Simulation summary

PBEsol predicts that Ba1 F6 Zr1 in Fm-3m (-2.25% biaxial strain parallel to (110)) has a median optical transition energy E_med of 11.68 eV, an energy relative to the unstrained structure of 6.357 meV/atom and a mean in-plane normal stress in the tension-positive convention of -1.721 GPa. PBEsol predicts that Ba1 Ge8 Mg3 O20 in Pm has a median optical transition energy E_med of 9.705 eV. PBEsol predicts that Cl1 H4 K5 in R-3m has a median optical transition energy E_med of 6.986 eV. r²SCAN gives HgZnTe2 in P3m1 a median optical transition energy E_med of 3.586 eV. TM gives S3 Sb2 in R-3c (P = 1 GPa) a median optical transition energy E_med of 3.599 eV. HSE06+BSE predicts that C4 Se6 in P21/c has a median optical transition energy E_med of 4.592 eV. r²SCAN gives Ca1 Mo1 O4 in P4/nbm a median optical transition energy E_med of 7.691 eV. PBEsol gives Al2 As2 Ga1 In1 Sb2 in Cm a median optical transition energy E_med of 3.347 eV. r²SCAN predicts that LaSeO in Cmce (on the lattice of LaSO) has a median optical transition energy E_med of 5.854 eV. r²SCAN gives O5 Sr2 Y2 in P4/mmm a median optical transition energy E_med of 8.377 eV. r²SCAN predicts that Au2 K2 Se4 Ti1 in C222 has a median optical transition energy E_med of 4.227 eV. AK13 gives Al1 Cu2 In1 Se4 in C2 a median optical transition energy E_med of 5.108 eV. Hartree-Fock gives Cu1 Li2 S4 Sb1 in Pc a median optical transition energy E_med of 14.21 eV. HSE06+BSE gives In1 S1 in Pnnm (under +3.38% shear between [010] and [100]) a median optical transition energy E_med of 4.035 eV. evGW0@PBEsol gives Cd1 Pb3 Se4 in Amm2 (P = 2 GPa) a median optical transition energy E_med of 3.159 eV. r2SCAN+D3(BJ) predicts that In4 S2 Se3 Te1 in Pm (P = 1.5 GPa) has a median optical transition energy E_med of 4.429 eV. rev-vdW-DF2 gives orthorhombic PbO (under uniaxial strain of -1% in the [010] direction) a median optical transition energy E_med of 4.636 eV, an energy relative to the unstrained structure of 0.310 meV/atom and a stress along the uniaxial loading direction (positive for tension) of -0.301 GPa. PBEsol predicts that C2 Ca1 Cd1 O6 in R-3 has a median optical transition energy E_med of 9.884 eV. PBEsol gives Au1 I4 Tl1 in C2/m (P = 0.5 GPa) a median optical transition energy E_med of 1.575 eV. DSH predicts that Ca1 F1 H1 in F-43m has a median optical transition energy E_med of 12.71 eV. HSE06+BSE predicts that Al1 Lu1 Se4 Zn1 in I-4 (P = 1 GPa) has a median optical transition energy E_med of 5.027 eV. HSE06 gives Hg1 O7 V2 Zn1 in C2 (C2-type order, 100% pairs of dissimilar atoms) a median optical transition energy E_med of 7.260 eV. PBEsol predicts that CdTiO3 in Pnma (-0.8% uniaxial strain along [001]) has a median optical transition energy E_med of 4.690 eV, an energy relative to the unstrained structure of 0.555 meV/atom and a stress along the uniaxial loading direction (positive for tension) of -1.884 GPa. HSE06 gives cubic antiperovskite Ca3GeO in Pm-3m (+2% biaxial strain in the (001) plane) (remark: doubtful) a median optical transition energy E_med of 3.464 eV. PBEsol gives Ag2 Ga1 In1 O4 in P-31m a median optical transition energy E_med of 4.926 eV and an energy relative to the ordered P-3m1 structure of -26.42 meV/atom. HLE17 predicts that Al5 As3 P2 in I-4m2 has a median optical transition energy E_med of 5.320 eV. mBEEF gives Mo1 O6 Sr3 in C2/m a median optical transition energy E_med of 7.869 eV. r²SCAN gives Ag1 Li5 S4 in C2/m a median optical transition energy E_med of 1.945 eV. PBEsol predicts that Ba2GeS3 in C2/c (on the lattice of Sr2GeS3) has a median optical transition energy E_med of 4.542 eV. rev-vdW-DF2 predicts that MoWS4 in P-6m2 has a median optical transition energy E_med of 4.163 eV. G0W0+BSE gives 2H-YCuO2 in P63/mmc a median optical transition energy E_med of 5.934 eV. rev-vdW-DF2 gives H6 N4 Ni1 O4 in C2/m (P = 4 GPa) a median optical transition energy E_med of 5.038 eV.